Simulation summary

Crystal & Space group & Case & Method & Remark & Result \\
\hline
gas-phase reaction SiEt → Si + Et & - & - & a collision-limit estimate on ωB97M(2)//PBE0-D3(BJ) & not checked against measurements & log10 of an upper bound on the high-pressure rate constant in s⁻¹ (200 °C) -13.3; log10 of an upper bound on the high-pressure rate constant in s⁻¹ (300 °C) -8.0; log10 of an upper bound on the high-pressure rate constant in s⁻¹ (400 °C) -4.4 \\
reaction AlH3(N(CH3)3)* → AlH3* + N(CH3)3* on Al-terminated θ-CuAl2(001) & - & - & harmonic transition-state theory on optB88-vdW//rev-vdW-DF2 & the same calculation in rev-vdW-DF2 missed its lab check on barriers & log10 of the forward rate constant in s⁻¹ (200 °C) 5.8; log10 of the forward rate constant in s⁻¹ (300 °C) 7.2; log10 of the forward rate constant in s⁻¹ (400 °C) 8.2; log10 of the backward rate constant in s⁻¹ (300 °C, per site at unit coverages) 8.7; log10 of the reaction probability per collision from the gas (300 °C) 0.0 \\
BeO (wurtzite), Mg content 4.17% of cation sites & - & stress-free, one quasi-random Be46Mg2O48 cell & DFT-PBEsol & not checked against measurements & electromechanical coupling kt² 1.0 % \\
SiOCH, modeled as methylated amorphous SiO$_{2}$ with 2.8 Si-CH$_{3}$ and 1.4 OH per nm² & - & reaction C2F3O2* + H* → CF3COOH at a full inhibitor layer of CF3COOH (bound by CF3COOH + OH* → C2O2F3* + H2O; 0.7 per nm²), 1.45 nm² cell & optB88-vdW//r²SCAN+rVV10 & r2SCAN+rVV10 missed its lab check on layers' densities and losses; from a constrained structure, not a true saddle; one patch of a glass that a learned potential made; the products lie above the transition state; the saddle may be that of another motion; the slab may have a lower form & activation barrier 3.81 eV \\
interstitial molecular H$_{2}$ in amorphous In-Ga-Zn-O with In:Ga:Zn of 2:1:2 & - & mean over sites beside voids & DFT-r2SCAN & a learned potential made the glass; not checked against measurements & lowest single-hop barrier (charge 0, from H2 to one H on metal and a hydroxyl) 0.41 eV; lowest single-hop barrier (charge 0, H2 moves to another place) 0.73 eV \\
Sc:GaN (layered hexagonal, held planar, 33.3 cat.% Sc, full dopant columns along [0001]) & - & stress-free, Ga32Sc16N48 cell & HSE06 on r²SCAN+rVV10 geometries & not checked against measurements & energy relative to the wurtzite phase 220.5 meV per formula unit \\
cubic Ag & Fm$\bar{3}$m & Ag-site Pd at the (111) ISF, relative to its site in the bulk & r²SCAN (VASP) & not checked against measurements & site energy (1.2 Å from the fault's middle, in hexagonal stacking) 0.020 eV; site energy (3.6 Å from the fault's middle, in cubic stacking) 0.006 eV; site energy (5.9 Å from the fault's middle, in cubic stacking) -0.001 eV; site energy (10.7 Å from the fault's middle, in cubic stacking) 0.000 eV \\
monoclinic Ga$_{2}$O$_{3}$ & - & $\mathrm{Na_{Ga}}$ center, in its lowest form at each charge & DFT-HSE06 & the supercell may bias an open shell's anisotropy; a charge isn't stable at this strain; not checked against measurements & transition level above the valence band top at -2% biaxial strain in the (001) plane (-1/-2) 1.404 eV; transition level above the valence band top at -1% strain under uniaxial stress along [100] (-1/-2) 1.413 eV \\
polar orthorhombic (Pca21) HfO$_{2}$ with La on 3.12% of the cation sites and Ta on 3.12% of the cation sites & - & stress-free, one quasi-random Hf30LaTaO64 cell & r²SCAN+rVV10 & - & effective coordination number of La 6.8; mean bond length of La 2.360 Å; effective coordination number of Hf 6.7; mean bond length of Hf 2.132 Å; effective coordination number of Ta 6.6; mean bond length of Ta 2.048 Å \\
first intermediate in the aqueous cleavage of the Si-O bond of SiF3-OSi(OSiH3)3 (a cluster model of SiO2) by water & - & 3 further explicit waters, in pure water, associative path; at this point: adduct & ωB97M-V/SMD//B3LYP-D4 & - & Si-O Wiberg bond order (bond to the leaving group) 0.68; intrinsic atomic orbital charge on the central Si 2.03 e; intrinsic atomic orbital charge on the leaving O -1.02 e \\
gaseous Fe(CO)3(SMe2) & - & name: tricarbonyl(dimethyl sulfide)iron & ωB97M-V//ωB97X-D3(BJ) & not checked against measurements; a ground state's spin is unsure; spin-contaminated & vertical electron affinity 0.54 eV \\
orthorhombic Si$_{2}$N$_{2}$O & Cmc2$_{1}$ & $\mathrm{O_{N}}$ center, in its lowest form at each charge & DD-r²SCAN & not checked against measurements & lowest principal value of the elastic dipole (positive if it expands the crystal) (charge -1, Fermi level at the valence band top) -10.3 eV; middle principal value of the elastic dipole (positive if it expands the crystal) (charge -1, Fermi level at the valence band top) 2.6 eV; highest principal value of the elastic dipole (positive if it expands the crystal) (charge -1, Fermi level at the valence band top) 12.0 eV \\